DFT results

When CaMo (space group P4/nmm, #129) is calculated with DFT (r2SCAN), the computed Eg is 0.00 eV. When ThCo3 (space group Cmcm, #63) is calculated with DFT (r2SCAN), the computed Eg is 0.00 eV. When TeSeO (space group P2_1, #4) is calculated with r2SCAN+rVV10, the computed Eg is 1.35 eV. We ran DFT (r2SCAN) on Ru3Ge (space group I-4, #82) and found that its computed Eg is 0.00 eV. When Ga2IrO6 (space group C2) is calculated with hybrid DFT (HSE06), the computed Eg is 1.29 eV. We ran hybrid DFT (HSE06) on GeMoO4 (space group C2/m) and found that its computed Eg is 1.33 eV. When PrEuTiO4 (space group Pca21) is calculated with r2SCAN+U (remark: 4f levels left out), the computed Eg is 0.24 eV. When Cs3RbAu4 (space group P-3m1) is calculated with hybrid DFT (HSE06), the computed Eg is 2.45 eV. When MgMnVO3 (space group P3m1, #156) is calculated with hybrid DFT (HSE06), the computed Eg is 2.42 eV. We ran DFT (r2SCAN) on NbRuIn2Sn3 (space group Cmce, #64) and found that its computed Eg is 0.00 eV. When Lu2IrO5 (space group C2/m, #12) is calculated with DFT (r2SCAN), the computed Eg is 0.00 eV. We ran hybrid DFT (HSE06) on orthorhombic calcium chloride (space group Pnnm, #58) and found that its computed Eg is 7.03 eV. In the lab, it shows a band gap of 10.5 eV (single crystal, XPS and quantum yield).